With r2SCAN+rVV10, we obtain for ThAg2Cl6 in Pnnm a computed band gap of 3.45 eV.